Calculated properties

Task: estimate the transition-state theory on rev-vdW-DF2//r2SCAN+rVV10 result for the reaction N-H* + AlMe3 → N-AlMe2* + CH4 (AlMe3 = trimethylaluminium) on amorphous Si3N4 with 4.3 NH2 and 4.3 NH per nm² (1.16 nm² cell, gas at 10 Pa) (remark: this method missed its lab check on sticking probabilities; its edge-sharing tetrahedra may be unusually reactive; one patch of a glass that a learned potential made; the slab has a lower form).
Answer: log10 of the net rate per site in s⁻¹, ignoring competing reactions (150 °C) 2.4, log10 of the net rate per site in s⁻¹, ignoring competing reactions (250 °C) 2.8, log10 of the net rate per site in s⁻¹, ignoring competing reactions (350 °C) 2.0 and log10 of the net rate per site in s⁻¹, ignoring competing reactions (450 °C) 1.5

Q: What does transition-state theory on r2SCAN+rVV10 give for the reaction Ru(tmm)(CO)3 → Ru(tmm)(CO)2* + CO (Ru(tmm)(CO)3 = tricarbonyl(trimethylenemethane)ruthenium) at a full inhibitor layer of 3-hexyne (bound by hexyne + H* → C6H11*; 2.5 per nm²) on amorphous HfO2 with 6.7 OH per nm² (1.19 nm² cell, gas at 10 Pa) (remark: not checked against measurements; a higher saddle may lie on the way; from a constrained structure, not a true saddle; one patch of a glass that a learned potential made; the separated products may be too high; with estimated vibrations)?
A: The log10 of the net rate per site in s⁻¹, ignoring competing reactions (150 °C) is -36.5, the log10 of the net rate per site in s⁻¹, ignoring competing reactions (250 °C) is -29.6 and the log10 of the net rate per site in s⁻¹, ignoring competing reactions (350 °C) is -24.9.

Q: What does transition-state theory on optB88-vdW//r2SCAN+rVV10 give for the reaction [C5H14NSi]* + Mo(MeCp)(CO)2(NO) → MeCp* + [C5H14NSi]Mo(CO)2(NO)* (Mo(MeCp)(CO)2(NO) = dicarbonyl(methylcyclopentadienyl)(nitrosyl)molybdenum) at a full inhibitor layer of (dimethylamino)trimethylsilane (bound by SiMe3(NMe2) → SiC5H14N* + ½ H2; 2.0 per nm²) on clean Mo(110) surface (1.54 nm² periodic slab, gas held at 10 Pa) (remark: not checked against measurements; from a constrained structure, not a true saddle; the product can fall back, so it assumes a further step that takes 1 s; with estimated vibrations)?
A: The log10 of the net rate per site in s⁻¹, ignoring competing reactions (150 °C) is -28.6, the log10 of the net rate per site in s⁻¹, ignoring competing reactions (250 °C) is -26.5 and the log10 of the net rate per site in s⁻¹, ignoring competing reactions (350 °C) is -25.1.

Q: What does transition-state theory on rev-vdW-DF2//r2SCAN+rVV10 give for the reaction Ru(EtCp)2 → C14H17Ru* + H* (by C-H scission; Ru(EtCp)2 = bis(ethylcyclopentadienyl)ruthenium) at a full inhibitor layer of butanethiol (bound by BuSH → C4H9S* + ½ H2; 5.7 per nm²) on bare Ru(0001) (1.57 nm² cell, gas at 10 Pa) (remark: not checked against measurements; a structure isn't fully relaxed; from a constrained structure, not a true saddle; the final products' energy is unknown; with estimated vibrations)?
A: The log10 of the net rate per site in s⁻¹, ignoring competing reactions (150 °C) is -57.3, the log10 of the net rate per site in s⁻¹, ignoring competing reactions (250 °C) is -46.7 and the log10 of the net rate per site in s⁻¹, ignoring competing reactions (350 °C) is -39.4.

Task: estimate the transition-state theory on r2SCAN+rVV10 result for the reaction O-H* + WCl5 → O-WCl4* + HCl at a full inhibitor layer of acetic acid (bound by AcOH + OH* → C2H3O2* + H2O; 3.4 per nm²) on a-SiO<sub>2</sub> (4.1 OH/nm²) (1.45 nm² periodic slab, gas held at 10 Pa) (remark: not checked against measurements; one patch of a glass that a learned potential made; the slab has a lower form; with estimated vibrations).
Answer: log10 of the net rate per site in s⁻¹, ignoring competing reactions (250 °C) -13.6, log10 of the net rate per site in s⁻¹, ignoring competing reactions (400 °C) -10.6 and log10 of the net rate per site in s⁻¹, ignoring competing reactions (550 °C) -8.7

Task: estimate the transition-state theory on rev-vdW-DF2//r2SCAN+rVV10 result for the reaction MoO2Cl2 → MoO2Cl* + Cl* at a full inhibitor layer of bis(dimethylamino)dimethylsilane (bound by SiMe2(NMe2)2 → SiC6H17N2* + ½ H2; 1.2 per nm²) on clean Pt(111) surface (1.67 nm² periodic slab, gas held at 10 Pa) (remark: not checked against measurements; from a constrained structure, not a true saddle; the product can fall back, so it assumes a further step that takes 1 s; with estimated vibrations).
Answer: log10 of the net rate per site in s⁻¹, ignoring competing reactions (250 °C) 4.2, log10 of the net rate per site in s⁻¹, ignoring competing reactions (400 °C) 1.1 and log10 of the net rate per site in s⁻¹, ignoring competing reactions (550 °C) -1.4

Task: estimate the transition-state theory on r2SCAN+rVV10 result for the reaction WF6 → WF5* + F* at a full inhibitor layer of acetylacetone (enol) (bound by Hacac → C5H7O2* + ½ H2; 3.4 per nm²), less one molecule per cell, on clean (100)-oriented TiN surface (1.78 nm² periodic slab, gas held at 10 Pa) (remark: not checked against measurements; from a constrained structure, not a true saddle; its electronic state is in doubt; the adsorbed precursor is ionized, so this holds only at about one per cell; the rate leaves out the wait in a deeper state, so may be far too fast; the top may be a constrained point on the way into the layer; with estimated vibrations).
Answer: log10 of the net rate per site in s⁻¹, ignoring competing reactions (250 °C) 4.1, log10 of the net rate per site in s⁻¹, ignoring competing reactions (400 °C) 4.1 and log10 of the net rate per site in s⁻¹, ignoring competing reactions (550 °C) 4.0

Q: What does transition-state theory on rev-vdW-DF2//r2SCAN+rVV10 give for the reaction W(CO)6 → W(CO)5* + CO at a full inhibitor layer of (dimethylamino)trimethylsilane (bound by SiMe3(NMe2) + H* → SiC3H9* + C2H7N; 2.7 per nm²), less one molecule per cell, on amorphous Al2O3 with 7.2 OH per nm² (1.11 nm² cell, gas at 10 Pa) (remark: not checked against measurements; one patch of a glass that a learned potential made; the slab has a lower form; with estimated vibrations)?
A: The log10 of the net rate per site in s⁻¹, ignoring competing reactions (150 °C) is -13.9, the log10 of the net rate per site in s⁻¹, ignoring competing reactions (250 °C) is -11.5 and the log10 of the net rate per site in s⁻¹, ignoring competing reactions (350 °C) is -9.9.